We ran transition-state theory with Eckart tunneling on ωB97M-V//ωB97X-D3(BJ) on the gas-phase reaction MoO2Br2 + Si(OH)(CH3)(OSiH3)2 → MoO(OSi(CH3)(OSiH3)2)(OH)Br2 (second reactant: a molecular model of a silanol beside a methyl; surface modeled: a low-k organosilicate) (remark: not checked against measurements) and found that its log10(k∞/cm³ molecule⁻¹ s⁻¹) at 100 °C is -26.0, its log10(k∞/cm³ molecule⁻¹ s⁻¹) at 200 °C is -24.3, its log10(k∞/cm³ molecule⁻¹ s⁻¹) at 300 °C is -23.2 and its log10(k∞/cm³ molecule⁻¹ s⁻¹) at 400 °C is -22.3.
We ran ωB97M-V//PBE0-D3(BJ) on the gas-phase reaction LaCp2Ph → LaCp2 + Ph (remark: not checked against measurements) and found that its bond dissociation enthalpy, ΔH_298 is 337.0 kJ/mol, its ΔGr at 298 K and 1 bar is 290 kJ/mol, its ΔGr at 500 K and 1 bar is 255 kJ/mol and its ΔGr at 700 K and 1 bar is 220 kJ/mol.
We ran DFT (r2SCAN) on oxygen interstitial (O_i) in a-In-Ga-Zn-O with In:Ga:Zn = 1:3:6 (at a site where it rests at charge 0 as a peroxide ion, with O bonded to Ga at 1.93 Å, Ga at 1.95 Å, and O bonded to Zn at 1.97 Å, Zn at 2.05 Å) (remark: a learned potential made the glass; not checked against measurements, and a related check on crystals missed; one site in one model) and found that its (0/-2) thermodynamic transition level above the valence band edge is 0.67 eV.
We ran ωB97X-D3(BJ) on gaseous MoO2(OH) (name: hydroxodioxomolybdenum) and found that its Mo partial atomic charge (Hirshfeld) is 0.90 e, its partial charge (Hirshfeld) per terminal O on the central Mo is -0.37 e, its total Hirshfeld charge on the hydroxido ligand is -0.16 e, its integrated spin density on the Mo atom (Hirshfeld partitioning) is 0.94, its Hirshfeld Nα − Nβ for each terminal O on the central Mo is 0.02 and its Hirshfeld spin population on the hydroxo ligand is 0.01.
We ran r²SCAN+rVV10//rev-vdW-DF2 on the conversion of the SiCl₃OC(CH₃)(CHC(CH₃)(O)) adsorbate to acetylacetonate and SiCl₃ adspecies at the Ru/Si-terminated (110) surface of the CsCl-type phase of RuSi (acac: acetylacetonate) (remark: the same calculation in rev-vdW-DF2 missed its lab check; a lower, chelated state may have been missed; DFT didn't follow the whole path) and found that its energy barrier for the surface reaction from the adsorbed initial state is 0.71 eV.
We ran HSE06 ΔSCF on an N atom (bonded to 4 Ga at 1.93 to 1.95 Å; 1.5 Å into the Al0.25Ga0.75N from the interface at the Ga face (0001) of Al0.25Ga0.75N) in a stack of Al₂O₃-on-Al₀.₂₅Ga₀.₇₅N heterostructure with (0001) substrate orientation (remark: atoms' shifts narrowly missed their lab check; one small model of the interface; the glass has partly ordered) and found that its N 1s chemical shift from the average binding energy in the bulk-like region of the Al₀.₂₅Ga₀.₇₅N is 0.13 eV.
When the gas-phase reaction Mo(CO)5(NMe3) → Mo(CO)4(NMe3) + CO is calculated with CCSD(T)//PBE0-D3(BJ), the bond dissociation enthalpy, ΔH_298 is 141.4 kJ/mol.
When an O atom (bonded to 3 Ti at 2.09 to 2.40 Å and 2 Zr at 2.21 to 2.28 Å; 1.4 Å outside the electrode's outer plane that the polarization points away from) in a stack of orthorhombic Hf0.5Zr0.5O2 between TiN(111) electrodes with 5.6 more O per nm² is calculated with DFT (r2SCAN) (remark: one small model of the interface; the oxide has a head-to-head domain wall), the ground-state QTAIM charge of O is -1.41 e.
When gaseous dmamp (name: 1-dimethylamino-2-methyl-2-propoxyl radical) is calculated with ωB97M-V//ωB97X-D3(BJ), the O 2p character of the vertically ionized orbital is 84 %, the C 2p character of the vertically ionized orbital is 10 % and the r_rms of the orbital vacated on vertical ionisation is 1.3 angstrom.
When the transition state for diffusion of N into the Ru(10-10) surface (1.4 N atoms/nm², between its most stable site on the surface and that up to 2.15 Å deep) is calculated with rev-vdW-DF2, the largest atomic displacement in the host lattice is 0.94 angstrom and the energy penalty for host lattice deformation is 1.91 eV.
We ran r²SCAN + transition-state theory with a kT/h prefactor on a Si3≡Si• dangling bond near the Si₂N₂O/Si(001) interface (1.0 Å into the Si from interface 2, total charge 0, reaction: Si• + H2 → Si-H + H) (remark: one path at one site in one model; the released atom ends up bonded, not free; an end point may not be fully relaxed; the same calculation in HSE06 missed its lab check) and found that its log10(kf/s⁻¹) with zero-point energy correction at 125 °C is 4.7 and its log10(kf/s⁻¹) with zero-point energy correction at 400 °C is 8.3.
When the gas-phase dissociation RuCp(allyl)(CO)⁺ → RuCp(allyl) + CO⁺ is calculated with ωB97M-V//ωB97X-D3(BJ) (remark: not checked against measurements), the dissociation energy D_0 is 8.98 eV.
We ran hybrid DFT (HSE06) on GaGeSr (P6₃/mmc, No. 194) (r2SCAN-optimized geometry) and found that its resistivity–mean free path product for transport along a, constant-λ approximation is 39.9 ×10⁻¹⁶ Ω m², its (ρ₀λ)_c, constant mean free path is 20.5 ×10⁻¹⁶ Ω m² and its ρ×λ figure of merit (constant mean free path, from the isotropic average of the conductivity tensor) is 30.3 ×10⁻¹⁶ Ω m².
We ran PBE0-D3(BJ)/SMD//B3LYP-D4 on the aqueous reaction with reactants HF and SiF(SiH₃)₃ and products SiF₂(SiH₃)₂ and SiH₄ (1 M undissociated species in pure water, implicit solvent only) (remark: checked against only a few measurements; the continuum hydrates HF too weakly) and found that its reaction Gibbs energy ΔrG at 25 °C is -105.8 kJ/mol.
When t-HfO₂:Al (P42/nmc) with 6.25% Al on the cation sublattice and 1.56% charge-compensating V_O on the O sublattice (Hf₃₀Al₂O₆₃ SQS supercell, one configuration, matched to the polar phase's (111) plane at 0% biaxial strain, own lowest-energy orientation) is calculated with DFT-PBEsol (remark: not checked against measurements; the tetragonal cell is distorted, and is tetragonal only on average), the shortest edge length of the pseudo-cubic unit cell is 5.044 angstrom, the intermediate axis length of the pseudocubic unit cell is 5.049 angstrom and the longest pseudocubic lattice parameter is 5.191 angstrom.
When the gas-phase reaction SnH2(NH3) → SnH2 + NH3 is calculated with a collision-limit estimate on ωB97M-V//PBE0-D3(BJ) (remark: not checked against measurements), the upper-limit estimate of log10(k∞ / s⁻¹) at T = 200 °C is 7.5, the upper-limit estimate of log10(k∞ / s⁻¹) at T = 300 °C is 9.0 and the upper-limit estimate of log10(k∞ / s⁻¹) at T = 400 °C is 10.1.
We ran HSE06+rVV10 on r²SCAN+rVV10 geometries on isolated Rh atom on a suspended pristine 1T-PtS₂ monolayer (remark: the same calculation in r2SCAN+rVV10 missed its lab check) and found that its E_ads at the most favorable site, referenced to the isolated atom, positive for binding is 2.28 eV.
We ran PBE0-D3(BJ)//ωB97X-D3(BJ) on the gas-phase dissociative electron attachment e⁻ + Mo(iPrCp)H → Mo(iPrCp) + H⁻ (remark: not checked against measurements; a ground state's spin is unsure) and found that its thermodynamic threshold (T = 0 K) is 2.47 eV.
We ran RPBE on r²SCAN geometries on Si substituting for W in amorphous W₃₆Si₁₄N₅₀ (average over sites) (remark: not checked against measurements; a learned potential made the glass; the glass settled further at some sites) and found that its E_f of the substitutional defect relative to bulk Si and bulk W is -0.23 eV.
We ran HSE06 on r²SCAN geometries on a Ga atom (bonded to 5 O; 3.87 Å from the defect) at an O vacancy (charge +2; the missing O was bonded to 1 In and 2 Ga; nearest metals In at 1.8 Å, Ga at 1.9 Å, Ga at 2.2 Å, Ga at 3.5 Å and Zn at 3.7 Å) in a-InGaZnO (In:Ga:Zn = 1:2:1) (remark: such values missed their lab check; a learned potential made the glass; includes a lasting rearrangement of the glass) and found that its C_Q(⁷¹Ga) is 19.2 MHz.
We ran rev-vdW-DF2 on free-standing monolayer GaTe (remark: such values missed their lab check) and found that its valence-band-maximum energy with respect to the vacuum level is -5.50 eV.
We ran hybrid DFT (HSE06) on a Si atom (bonded to 4 O at 1.58 to 1.61 Å; 5.9 Å into the amorphous SiO2 from the interface) (the higher in binding energy of 2 such) in a stack of o-phase HfO₂(100) on an amorphous SiO₂ layer (remark: one small model of the interface) and found that its ground-state Si partial charge from intrinsic atomic orbitals is 1.86 e.
We ran optB88-vdW//r²SCAN+rVV10 on the reaction O-[C5H13O2Si]* + Hf(MeCp)2Me(OMe) → O-Hf(MeCp)2(OMe)* + [C5H13O2Si]Me (Hf(MeCp)2Me(OMe) = methoxo(methyl)bis(methylcyclopentadienyl)hafnium) at a full inhibitor layer of trimethoxy(propyl)silane (bound by Si(nPr)(OMe)3 + H* → SiC5H13O2* + CH4O; 2.8 per nm²), less one molecule per cell, on amorphous SiO2 with 4.1 OH per nm² (1.45 nm² cell) (remark: not checked against measurements; one patch of a glass that a learned potential made; the separated products may be too high; the slab has a lower form) and found that its net reaction energy with reactants and products at infinite separation is -0.55 eV.
We ran detailed balance with unit sticking on r²SCAN+rVV10//rev-vdW-DF2 on CH₃C(CH₂)OH on Mo(110) (remark: the same calculation in rev-vdW-DF2 missed its lab check on binding energies) and found that its desorption rate constant at 200 °C, log10(k/s⁻¹) is -4.5, its desorption rate constant at 300 °C, log10(k/s⁻¹) is -0.5 and its desorption rate constant at 400 °C, log10(k/s⁻¹) is 2.2.
When one CH4 molecule in C₉₆H₅₄ model of a-C:H at 36 at% H (deepest energy well in a single cell, centered 2.63 Å from the closest atom of the undisturbed matrix, with a closest H–H contact of 2.10 Å) is calculated with r²SCAN on r²SCAN+rVV10 geometries (remark: not checked against measurements; the glass is a bond-switching model), the incorporation energy relative to the isolated gas species (negative if bound) is 0.00 eV.
When the gas-phase bond fission of WF₄(OH) yielding WF₃(OH) + F is calculated with r²SCAN-D4//ωB97X-D3(BJ) (remark: not checked against measurements), the D_0 is 5.08 eV.
When an In atom (bonded to 5 O; 3.73 Å from the defect) at interstitial H (charge -1; as H on metal; nearest metals Ga at 1.5 Å, In at 3.0 Å, Ga at 3.2 Å, Ga at 3.4 Å and Ga at 3.5 Å) in low-density non-crystalline InGaZnO₄ (mass density 4.75 g/cm³) is calculated with DFT (r2SCAN) (remark: not checked against measurements; a learned potential made the glass; usually not the lowest form at this charge; without the cell's charged background, about 0.2 eV higher per unit of positive charge; with the core hole its sign may differ), the ΔEB(In 1s, initial state) with respect to the pristine-film In average is -0.10 eV and the In 1s binding energy shift in the initial-state approximation, relative to the same atom without the defect is -0.11 eV.
We ran hybrid DFT (HSE06) on iron on a lattice site (FeSi) in diamond cubic Si (Fd3̄m, No. 227) (total magnetic moment 3 μB for q = +1 and 4 μB for q = 0) (remark: the spin is unsure; such energies were too low in their lab check) and found that its vertical emission energy for radiative electron capture at charge state +1 is 0.96 eV, its vertical photoionization energy for electron emission from charge state 0 is 1.11 eV and its E_opt (vertical), hole photoionization to the valence band from charge +1 is 0.18 eV.
We ran r²SCAN-D4//ωB97X-D3(BJ) on the gas-phase dissociative electron attachment e⁻ + AsHEt → AsH⁻ + C2H5 (remark: not checked against measurements) and found that its thermodynamic threshold (T = 0 K) is 1.18 eV.
When an isolated pair of neutral Br and Sr atoms (lowest electronic state found, relative to the separate atoms) is calculated with scalar-relativistic CCSD(T) (remark: not checked against measurements), the interatomic potential energy U(r) at r = 2.4 Å is -2.913 eV.
When a Si dangling bond (backed by three C) near the interface of SiO2 on the polar faces of 4H-SiC (0.8 Å into the 4H-SiC from interface 1, the Si face, (0001), of 4H-SiC against SiO2, total charge 0, reaction: Si• + HCl → Si-Cl + H) is calculated with r²SCAN + transition-state theory with a kT/h prefactor (remark: one path at one site in one model; the released atom ends up bonded, not free; the reactants have a lower arrangement; not checked against measurements), the log10(kf/s⁻¹) with zero-point energy correction at 125 °C is -2.4 and the log10(kf/s⁻¹) with zero-point energy correction at 400 °C is 4.1.
When the Al(C₂H₅)₃* → Al(C₂H₅)₂* + C₂H₅* step on the Al-terminated (110) facet of γ-TiAl is calculated with harmonic transition-state theory on optB88-vdW//rev-vdW-DF2 (remark: the same calculation in rev-vdW-DF2 missed its lab check on barriers; it probably has a faster way to split; a reactant or product has no intact minimum), the log10 of the rate constant of the forward reaction in s⁻¹ at 200 °C is 12.5, the log10 of the rate constant of the forward reaction in s⁻¹ at 300 °C is 12.5, the log10 of the rate constant of the forward reaction in s⁻¹ at 400 °C is 12.6 and the log10 of the reactive sticking probability at 300 °C is 0.0.